Calculated properties

interstitial H in amorphous In-Si-Zn oxide (In:Si:Zn = 3:1:2), mean over O sites bonded to 1 In + 3 Zn by r2SCAN meta-GGA (remark: a learned potential made the glass; not checked against measurements) -> energy relative to the mean O site, charge state +1 -0.22 eV